crystal	system	theory	remark	initial-state O 1s core-level shift (CLS) from the mean O binding energy in the defect-free film [eV]	O 1s BE shift (initial state only, same atom, defective minus pristine) [eV]
am-Ga2O3	O atom (bonded to 3 Ga; 2.97 Å from the defect) at an O vacancy (charge +2; the missing O was bonded to 3 Ga; nearest metals Ga at 2.3 Å, Ga at 2.3 Å, Ga at 2.5 Å, Ga at 3.1 Å and Ga at 3.1 Å)	r2SCAN meta-GGA	not checked against measurements; a learned potential made the glass; without the cell's charged background, about 0.2 eV higher per unit of positive charge; with the core hole its sign may differ	0.42	0.72
a-InGaO (In:Ga = 1:2)	O atom (bonded to 2 In and 1 Ga; 3.88 Å from the defect) at interstitial H (charge -1; as a hydroxyl; nearest metals Ga at 2.5 Å, Ga at 2.5 Å, Ga at 2.5 Å, Ga at 2.6 Å and In at 2.8 Å)	r2SCAN meta-GGA	not checked against measurements; a learned potential made the glass; metals trap two of the electrons, and in HSE06 such forms are almost never as stable as charge +1; includes a lasting rearrangement of the glass; without the cell's charged background, about 0.2 eV higher per unit of positive charge; with the core hole its sign may differ	0.10	-0.17
a-In–Ga–Zn–O with cation ratio In:Ga:Zn = 3:2:1	O atom (bonded to 2 In and 1 Ga; 2.78 Å from the defect) at an O vacancy holding two H (charge +2; as one H on metal and a hydroxyl; the missing O was bonded to 2 In and 2 Ga; nearest metals Ga at 1.7 Å, In at 2.3 Å, In at 2.4 Å, Ga at 2.6 Å and In at 3.5 Å)	r2SCAN meta-GGA	not checked against measurements; a learned potential made the glass; without the cell's charged background, about 0.2 eV higher per unit of positive charge; with the core hole its sign may differ	-0.31	0.23
amorphous Ga-Zn oxide (Ga:Zn = 5:1)	O atom (bonded to 2 Ga and 1 Zn; 2.80 Å from the defect) at an O vacancy holding one H (charge +1; as H on metal; the missing O was bonded to 3 Ga; nearest metals Ga at 1.7 Å, Ga at 2.3 Å, Ga at 2.5 Å, Ga at 2.9 Å and Ga at 3.3 Å)	r2SCAN meta-GGA	not checked against measurements; a learned potential made the glass; without the cell's charged background, about 0.2 eV higher per unit of positive charge; with the core hole its sign may differ	-0.43	-0.14
a-In–Ga–Zn–O with cation ratio In:Ga:Zn = 1:1:2	O atom (bonded to 1 Ga and 2 Zn; 3.18 Å from the defect) at an O vacancy (charge 0; the missing O was bonded to 2 Ga and 1 Zn; nearest metals Zn at 1.5 Å, Ga at 1.8 Å, Ga at 2.1 Å, Zn at 3.1 Å and Zn at 3.3 Å)	r2SCAN meta-GGA	not checked against measurements; a learned potential made the glass; includes a lasting rearrangement of the glass; with the core hole its sign may differ	-0.39	-0.11
a-In–Ga–Zn–O with cation ratio In:Ga:Zn = 4:1:1	O atom (bonded to 2 In and 1 Ga; 3.49 Å from the defect) at an O vacancy (charge 0; the missing O was bonded to 3 In; nearest metals In at 1.5 Å, In at 2.3 Å, In at 2.8 Å, In at 3.8 Å and In at 3.9 Å)	r2SCAN meta-GGA	not checked against measurements; a learned potential made the glass; includes a lasting rearrangement of the glass; with the core hole its sign may differ	-0.20	-0.36
a-InZnO (In:Zn = 5:1)	O atom (bonded to 4 In; 2.94 Å from the defect) at interstitial H (charge -1; as H on metal; nearest metals In at 1.8 Å, In at 1.9 Å, In at 2.1 Å, Zn at 3.1 Å and In at 3.4 Å)	r2SCAN meta-GGA	not checked against measurements; a learned potential made the glass; the structure isn't a minimum in HSE06; usually not the lowest form at this charge; without the cell's charged background, about 0.2 eV higher per unit of positive charge; with the core hole its sign may differ	0.48	0.07
low-density amorphous structure of InGaZnO4 at 5.53 grams per cubic centimetre	O atom (bonded to 3 In and 1 Zn; 3.15 Å from the defect) at an O vacancy holding one H (charge -1; as H on metal; the missing O was bonded to 3 In and 1 Zn; nearest metals Zn at 2.1 Å, In at 2.3 Å, In at 2.5 Å, In at 2.5 Å and In at 2.8 Å)	r2SCAN meta-GGA	not checked against measurements; a learned potential made the glass; it may ionize in a larger cell; metals trap two of the electrons, and in HSE06 such forms are almost never as stable as charge +1; without the cell's charged background, about 0.2 eV higher per unit of positive charge; with the core hole its sign may differ	0.09	-0.16
a-InZnO (In:Zn = 1:2)	O atom (bonded to 1 In and 3 Zn; 3.10 Å from the defect) at an O vacancy holding one H (charge -1; as H on metal; the missing O was bonded to 2 In and 2 Zn; nearest metals Zn at 1.9 Å, In at 2.1 Å, Zn at 2.4 Å, In at 2.5 Å and Zn at 2.9 Å)	r2SCAN meta-GGA	not checked against measurements; a learned potential made the glass; it may ionize in a larger cell; metals trap two of the electrons, and in HSE06 such forms are almost never as stable as charge +1; includes a lasting rearrangement of the glass; without the cell's charged background, about 0.2 eV higher per unit of positive charge; with the core hole its sign may differ	0.23	-0.04
amorphous Ga-Zn oxide (Ga:Zn = 1:1)	O atom (bonded to 3 Ga and 1 Zn; 2.93 Å from the defect) at an O vacancy holding one H (charge +1; as H on metal; the missing O was bonded to 2 Ga and 1 Zn; nearest metals Ga at 1.8 Å, Ga at 2.7 Å, Zn at 3.0 Å, Zn at 3.5 Å and Ga at 3.6 Å)	r2SCAN meta-GGA	not checked against measurements; a learned potential made the glass; without the cell's charged background, about 0.2 eV higher per unit of positive charge; with the core hole its sign may differ	1.19	-0.06
a-InGaO (In:Ga = 1:1)	O atom (bonded to 3 In and 1 Ga; 2.98 Å from the defect) at interstitial H (charge -1; as H on metal; nearest metals Ga at 1.7 Å, In at 1.8 Å, Ga at 2.7 Å, In at 3.1 Å and Ga at 3.3 Å)	r2SCAN meta-GGA	not checked against measurements; a learned potential made the glass; usually not the lowest form at this charge; includes a lasting rearrangement of the glass; without the cell's charged background, about 0.2 eV higher per unit of positive charge; with the core hole its sign may differ	-0.21	0.00
a-GaZnO (Ga:Zn = 1:2)	O atom (bonded to 2 Ga and 1 Zn; 3.76 Å from the defect) at interstitial H (charge -1; as a hydroxyl; nearest metals Ga at 2.3 Å, Ga at 2.5 Å, Ga at 2.5 Å, Zn at 3.0 Å and Zn at 3.5 Å)	r2SCAN meta-GGA	not checked against measurements; a learned potential made the glass; metals trap two of the electrons, and in HSE06 such forms are almost never as stable as charge +1; without the cell's charged background, about 0.2 eV higher per unit of positive charge; with the core hole its sign may differ	-0.04	-0.07